- OH-terminated amorphous SiO<sub>2</sub> (4.1 OH nm⁻²), reaction O-H* + SiH3Me → O-SiH2Me* + H2 (first ligand exchange), lateral cell size 1.45 nm²: transition-state theory on HSE06-D3(BJ)//r2SCAN+rVV10 with a CCSD(T) cluster correction (remark: r2SCAN+rVV10 missed its lab check on barriers; one patch of a glass that a learned potential made) log10 of the rate constant (s⁻¹) for reaction from the adsorbed state at 300 °C -3.9, log10 of the rate constant (s⁻¹) for reaction from the adsorbed state at 400 °C -1.7
- Si(111) capped by a monolayer of H, one on each topmost Si, etch step (*Si)3SiH + HF(g) + H2O(g) → (*Si)2SiHF + *SiH + H2O(g) (HF breaking the Si-Si back bond, with H2O as the proton's relay), A = 1.15 nm² per surface cell: transition-state theory on r2SCAN+rVV10 (remark: this method missed its lab check on barriers) log10 of the rate constant (s⁻¹) from the adsorbed state at 25 °C -21.1, log10 of the rate constant (s⁻¹) from the adsorbed state at 250 °C -7.4, log10 of the rate constant (s⁻¹) from the adsorbed state at 600 °C -0.2